Computed values

freestanding ZrO₂ membrane with (100) faces and 6 cation layers, derived from the polar oIII polymorph (Pca2_1), polar axis c, bare 1×2 supercell (51 Å²), 1 Nb_Zr and 1 N_O in the second cation layer; PBEsol on r2SCAN+rVV10 geometries (remark: not checked against measurements); Nb solution energy with monoclinic NbON as source and monoclinic ZrO₂ as sink 0.430 eV per Nb; Δ(E_vac,near − E_vac,far) on doping (faces near to and far from the dopants) -0.14 eV